DFT results

Task: estimate the HSE06+rVV10 on r2SCAN+rVV10 geometries result for one Zr atom on a perfect, vacancy-free 1T-PtSe2 ML sheet (freestanding) (remark: not checked against measurements; a trap on the path costs more to leave; this method shows no barrier at that structure).
Answer: barrier to pass through the sheet from where it lands -0.03 eV

Q: What does rev-vdW-DF2 on r2SCAN+rVV10 geometries give for one Nb atom on free-standing monolayer 1H-MoS2 with a vacancy of one Mo and three of its S neighbours (cut from the upper face) (remark: not checked against measurements; a trap on the path costs more to leave; from below, a trap on the path costs more to leave; leaving the opening costs more)?
A: The barrier to pass through the sheet from where it lands (from above) is 1.40 eV and the barrier to pass through the sheet from where it lands (from below) is 0.08 eV.

Task: estimate the RPBE on rev-vdW-DF2 geometries result for isolated Li atom on defective free-standing ML 1H-NbS2 (one V_S, upper S sublayer) (remark: not checked against measurements; from below, a trap on the path costs more to leave).
Answer: barrier to pass through the sheet from where it lands (from above) 3.06 eV and barrier to pass through the sheet from where it lands (from below) 2.85 eV

Task: estimate the RPBE on r2SCAN+rVV10 geometries result for one hafnium atom on an unsupported 1H-WS2 monolayer with a pair of sulfur vacancies stacked directly above one another in the two faces (remark: not checked against measurements).
Answer: barrier to pass through the sheet from where it lands 5.50 eV

Task: estimate the RPBE on r2SCAN+rVV10 geometries result for individual Zn atom on free-standing graphene with a pore-6 defect (six atoms of one ring removed), its 6 edge atoms each decorated with a single F (remark: not checked against measurements; a trap on the path costs more to leave).
Answer: barrier to pass through the sheet from where it lands 4.19 eV

Q: What does HSE06+rVV10 on r2SCAN+rVV10 geometries give for one Sr atom on free-standing graphene with a six-atom hole (one ring) whose 6 rim atoms each carry one H (remark: not checked against measurements; assumes that the spin changes freely)?
A: The barrier to pass through the sheet from where it lands is 1.94 eV.

Task: estimate the r2SCAN+rVV10 result for one Sc atom on free-standing graphene with a single C vacancy whose 3 rim atoms are replaced by N (remark: not checked against measurements; the saddle is unconfirmed; an electronic state is unsure; leaving the opening costs more).
Answer: barrier to pass through the sheet from where it lands 2.49 eV

Q: What does r2SCAN+rVV10 give for one palladium atom on an unsupported hexagonal BN monolayer with a 21.8° tilt boundary of five- and seven-membered rings, with N-N bonds (remark: not checked against measurements)?
A: The barrier to pass through the sheet from where it lands (from above) is 3.11 eV and the barrier to pass through the sheet from where it lands (from below) is 3.10 eV.

Task: estimate the r2SCAN+rVV10 result for isolated Mg atom on substrate-free 1H-MoSe2 single layer with two side-by-side through-thickness Se divacancies (remark: not checked against measurements; assumes that the spin changes freely; leaving the opening costs more).
Answer: barrier to pass through the sheet from where it lands 0.54 eV and barrier to pass through the sheet from its deepest site 0.65 eV

Q: What does rev-vdW-DF2 on r2SCAN+rVV10 geometries give for one Fe atom on suspended graphene with a tetravacancy of one C and its three nearest neighbours, mono-H-terminated at all 6 rim atoms (remark: not checked against measurements)?
A: The barrier to pass through the sheet from where it lands is 0.75 eV.

Task: estimate the r2SCAN+rVV10 result for a single Sr adatom on free-standing monolayer h-BN with an H-terminated six-atom ring vacancy (6 rim atoms, one H each) (remark: not checked against measurements).
Answer: barrier to pass through the sheet from where it lands 1.42 eV

Task: estimate the RPBE on r2SCAN+rVV10 geometries result for one Ir atom on free-standing monolayer graphene with a V2 defect singly H-terminated at all 4 rim sites (remark: not checked against measurements; a trap on the path costs more to leave; leaving the opening costs more).
Answer: barrier to pass through the sheet from where it lands 1.07 eV

Q: What does HSE06+rVV10 on r2SCAN+rVV10 geometries give for one iron atom on an unsupported 1T-phase TiS2 monolayer with one sulfur vacancy on the upper side (remark: not checked against measurements)?
A: The barrier to pass through the sheet from where it lands (from above) is 1.06 eV and the barrier to pass through the sheet from where it lands (from below) is 1.14 eV.

Q: What does RPBE on r2SCAN+rVV10 geometries give for one Mo atom on free-standing pristine monolayer 1H-MoS2, at 6% biaxial tension (remark: not checked against measurements; may not be converged; a trap on the path costs more to leave; assumes that the spin changes freely)?
A: The barrier to pass through the sheet from where it lands is 0.00 eV.

Q: What does RPBE on r2SCAN+rVV10 geometries give for single Cs atom on free-standing monolayer 1H-WSe2 with a single W vacancy (remark: not checked against measurements)?
A: The barrier to pass through the sheet from where it lands (from above) is 5.42 eV and the barrier to pass through the sheet from where it lands (from below) is 5.42 eV.

Task: estimate the HSE06+rVV10 on r2SCAN+rVV10 geometries result for isolated Fe atom on defective free-standing ML 1H-MoTe2 (one V_Te, upper Te sublayer) (remark: not checked against measurements; assumes that the spin changes freely).
Answer: barrier to pass through the sheet from where it lands (from above) 2.85 eV and barrier to pass through the sheet from where it lands (from below) 0.18 eV

Task: estimate the r2SCAN+rVV10 result for one Bi atom on free-standing monolayer h-BN with a four-atom hole (one B and its three neighbours) (remark: not checked against measurements).
Answer: barrier to pass through the sheet from where it lands 3.18 eV

Task: estimate the HSE06+rVV10 on r2SCAN+rVV10 geometries result for one Ni atom on free-standing graphene with a divacancy rebuilt as three pentagons and three heptagons (remark: not checked against measurements).
Answer: barrier to pass through the sheet from where it lands 2.89 eV

Q: What does RPBE on r2SCAN+rVV10 geometries give for one Pd atom on free-standing pristine monolayer 1T-HfSe2 (remark: not checked against measurements; may not be converged)?
A: The barrier to pass through the sheet from where it lands is 1.85 eV.

Task: estimate the RPBE on r2SCAN+rVV10 geometries result for a single Pt adatom on substrate-free graphene with a Stone-Wales defect (remark: not checked against measurements; assumes that the spin changes freely).
Answer: barrier to pass through the sheet from where it lands 4.14 eV

Q: What does RPBE on r2SCAN+rVV10 geometries give for one Sr atom on a perfect, vacancy-free 1T-ZrS2 ML sheet (freestanding) (remark: not checked against measurements; may not be converged; assumes that the spin changes freely)?
A: The barrier to pass through the sheet from where it lands is 4.83 eV.

Q: What does HSE06+rVV10 on r2SCAN+rVV10 geometries give for one W adatom on free-standing monolayer 1H-MoS2 with two S vacancies, one per face at the closest possible separation, under 2% biaxial tensile strain (remark: not checked against measurements)?
A: The barrier to pass through the sheet from where it lands is 2.03 eV.

Task: estimate the RPBE on r2SCAN+rVV10 geometries result for single Ag atom on free-standing monolayer 1H-WS2 with a single W vacancy (remark: not checked against measurements; leaving the opening costs more).
Answer: barrier to pass through the sheet from where it lands 0.02 eV

Task: estimate the HSE06+rVV10 on r2SCAN+rVV10 geometries result for one zirconium atom on an unsupported, defect-free monolayer of 1H-MoS2 (remark: not checked against measurements; a trap on the path costs more to leave).
Answer: barrier to pass through the sheet from where it lands 1.94 eV